Simulation summary

Formula	Functional	Remark	Log10 of the high-pressure rate constant in s⁻¹ (200 °C)	Log10 of the high-pressure rate constant in s⁻¹ (300 °C)	Log10 of the high-pressure rate constant in s⁻¹ (400 °C)
gas-phase reaction ZrCl3(O2CH) → ZrHCl3 + CO2	transition-state theory on ωB97M(2)//PBE0-D3(BJ)	not checked against measurements; the saddle lies below the separated products	-6.3	-2.9	-0.5